| compound | system | method | local spin population from Voronoi analysis [electrons] |
|---|---|---|---|
| baddeleyite-type hafnium oxide | Nb_Hf-Sn_Hf associate, charge -2, spin 1/2, about C1 symmetry, nucleus: Hf with 7 O at 2.05 to 2.23 Å, 3.39 Å from the atom with the most spin | DD-PBE0 on HSE06 geometries | 0.006 |